[vdW-DF3-opt2] Ta2Si (I4/mcm): average volume per atom = 16.0 Å³ per atom
[HSE06] barium tantalum oxide Ba₂TaO₄ (#139): elastic constant C33 = 194.3 GPa, elastic constant C44 = 39.05 GPa, isotropic Poisson ratio (VRH) = 0.305, longitudinal wave speed cL in a polycrystal = 4.893 km/s, polycrystalline shear wave velocity = 2.590 km/s, elastic Debye temperature θD = 342.1 K
[PBEsol] Cu2ZnHfS4 (I-42m): Voigt–Reuss–Hill shear modulus = 17.24 GPa, modulus of elasticity (Hill average) = 48.46 GPa, elastic constant C11 = 102.3 GPa, elastic constant C12 = 85.47 GPa, elastic constant C13 = 72.93 GPa
[HSE06] ZrScSi₂Sb₂ (#99): average DOS within approximately ±0.2 eV of the Fermi level = 0.358 states/eV per atom, Voigt–Reuss–Hill shear modulus = 78.48 GPa, modulus of elasticity (Hill average) = 186.1 GPa, elastic constant C11 = 181.6 GPa, elastic constant C12 = 61.24 GPa, elastic constant C13 = 53.29 GPa
[r²SCAN] sodium silver telluride NaAgTe (#216): density ρ = 5.277 g/cc, average nearest-neighbor distance = 2.978 Å, cell parameter a = 6.878 Å, average nearest-neighbor distance at the 4-coordinate Ag site = 2.978 Å
[LDA] tin cadmium selenide SnCd₄Se₅ (#82): average volume per atom = 29.4 Å³ per atom
[PBEsol] cubic Ca₃PCl₃ (remark: without LO-TO splitting): top zone-centre optical mode = 277 cm-1
[PBEsol] Ba4Cu2AsP (P2/m), on the lattice of Ba4Au2AsP: calculated energy band gap = 0.57 eV
[PBEsol] Al₂InNP₂ (#119), -3% uniaxial strain along [001]: elastic strain energy = 2.927 meV per atom, uniaxial normal stress (compression negative) = -1.700 GPa
[HSE06] ordered Sc₀.₂₅In₀.₅Ga₀.₂₅N (#12), +3% biaxial strain in the (010) plane, other dimensions held: calculated energy band gap = 1.47 eV
[HISS] cubic stannic oxide (#205), +2.25% shear strain between [110] and [001]: calculated Eg^dir = 4.169 eV, elastic strain energy = 2.393 meV per atom, τ = 3.171 GPa; vs experimental value: unstrained SnO2 (rutile, P42/mnm): band gap 3.6 eV (single crystal)
[PBEsol] HfRhPtGa (I-4m2): frequency of the lowest Γ-point optical mode (negative values denote imaginary frequencies) = 115.5 cm-1, ab-plane electron-phonon resistivity at 300 K = 36.84 μΩ·cm, c-axis electron-phonon resistivity at 300 K = 12.86 μΩ·cm, electron-phonon coupling constant λ = 0.116, electronic mean free path at T = 300 K = 21.50 nm
[MACE-MPA-0+D3(BJ) (machine-learned potential)] Ba2ScAgO4 (P4/mmm): elastic constant C44 = 9.16 GPa, isotropic Poisson ratio (VRH) = 0.346
[PBEsol] ruthenium nickel aluminum germanide RuNi₂Al₂Ge (#139) (remark: doubtful: the cell and its end members may not have kept one structure): mixing enthalpy with respect to P4/mmm RuNi₂Al₃ and P4/mmm RuNi₂Ge₃ = -13.25 meV per atom
[r²SCAN-L] V-Al compound V₃Al (#123), -0.8% biaxial strain in the (100) plane: average DOS within approximately ±0.2 eV of the Fermi level = 0.787 states/eV per atom, Fermi velocity averaged over the Fermi surface = 2.593 10⁵ m/s, elastic strain energy = 1.613 meV per atom, direction-averaged in-plane stress σip (positive for tension) = -2.082 GPa
[HSE06] Ga₅InP₄As₂ (#156): polycrystalline shear wave velocity = 3.236 km/s, elastic Debye temperature θD = 381.0 K
[MACE-MPA-0 (machine-learned potential)] SrCaS2O8 (P-3m1): average volume per atom = 15.5 Å³ per atom
[PBEsol] Y₆Ge₃Se₂S (#12), -0.75% biaxial strain in the (001) plane: average DOS within approximately ±0.4 eV of the Fermi level = 0.298 states/eV per atom, elastic strain energy = 1.047 meV per atom, direction-averaged in-plane stress σip (positive for tension) = -0.897 GPa
[PET-OMAD-S (machine-learned potential)] B₂CTe (#122): average volume per atom = 11.4 Å³ per atom
[MACE-MPA-0 (machine-learned potential)] gold mercury gallium telluride AuHg₂GaTe₄ (#121): heat of formation = -0.23 eV/atom
[PBEsol] indium gallium scandium phosphide InGa₅ScP₇ (#160): calculated energy band gap = 0.87 eV
[PBEsol] Ca3CoC4 (C2/m): heat of formation = -0.09 eV/atom
[PET-MAD-S 1.6 (machine-learned potential)] CsCl-type PdLi (#221), +2% biaxial strain in the (111) plane: elastic strain energy = 4.585 meV per atom, direction-averaged in-plane stress σip (positive for tension) = 2.800 GPa
[PET-OMat-S (machine-learned potential)] In₆GaSb₂As₅ (#160): elastic constant C44 = 19.81 GPa, isotropic Poisson ratio (VRH) = 0.292, empirically estimated Vickers hardness = 3.261 GPa, longitudinal wave speed cL in a polycrystal = 3.722 km/s, polycrystalline shear wave velocity = 2.018 km/s, elastic Debye temperature θD = 213.9 K